anhydrous copper nitroprusside (FeCuC5N6O), (110)-plane biaxial strain: +1.6%
functional: GGA-PBEsol
maximum local spin moment: 0.631 μ_B
strain energy per atom: 2.414 meV atom⁻¹
mean in-plane stress σ∥ (positive = tensile): 1.408 GPa